{"formula": "tantalum silicide TaSi", "sg": "Pnma", "xc": "DFT-LDA", "remark": "doubtful: it includes the strain energy of another functional's geometry", "ΔEf [eV/atom]": -0.46}
{"formula": "Cu2AlGaTe4", "sg": "I-4", "case": "1 + 1 superlattice", "xc": "HSE06 hybrid DFT", "ΔEf [eV/atom]": -0.47}
{"formula": "ZrSnS2TeSe", "sg": "Pm", "case": "(1+1) SL", "xc": "HSE06+D3(BJ)", "remark": "doubtful: it includes the strain energy of another functional's geometry", "ΔEf [eV/atom]": -0.94}
{"formula": "bismuth oxide Bi2O3", "sg": "P-3m1", "xc": "RPA@r2SCAN", "ΔEf [eV/atom]": -1.22, "lab value": "Bi2O3 (monoclinic, P21/c): formation enthalpy = -574 kJ/mol (298 K)"}
{"formula": "YLu", "sg": "P-3m1", "case": "4 + 4 superlattice", "xc": "SevenNet-0 (machine-learned potential)", "ΔEf [eV/atom]": 0.00}
{"formula": "UAs2O6", "sg": "C2/m", "xc": "vdW-DF-cx", "remark": "doubtful: it includes the strain energy of another functional's geometry", "ΔEf [eV/atom]": -2.08}
{"formula": "3R-TaS2", "xc": "rVV10", "ΔEf [eV/atom]": -1.15, "lab value": "TaS2 (hexagonal): formation enthalpy = -354 kJ/mol (298 K)"}
{"formula": "CuAu-type NiPt", "xc": "PET-OMat-S (machine-learned potential)", "ΔEf [eV/atom]": -0.10, "lab value": "Pt0.5Ni0.5 (alloy, Fm-3m): formation enthalpy = -9.264 kJ/mol, or -0.09601 eV/atom (298 K, solid solution, from solid Pt and Ni)"}
{"formula": "Sc6AsPS4", "sg": "Pmmm", "case": "(1+1) SL", "xc": "BEEF-vdW", "remark": "doubtful: it includes the strain energy of another functional's geometry", "ΔEf [eV/atom]": -1.77}
{"formula": "Zr2HfTiSi4", "sg": "P21", "case": "2 + 2 superlattice", "xc": "PET-MAD-S 1.6 (machine-learned potential)", "ΔEf [eV/atom]": -0.89}
{"formula": "Zn4S2SeTe", "sg": "I-4", "xc": "DFT (PBEsol)", "ΔEf [eV/atom]": -0.65}
{"formula": "barium strontium gold phosphide BaSrAu2P2", "sg": "I-4m2", "case": "(1+1) SL", "xc": "HSE06 hybrid DFT", "remark": "doubtful: it includes the strain energy of another functional's geometry", "ΔEf [eV/atom]": -0.87}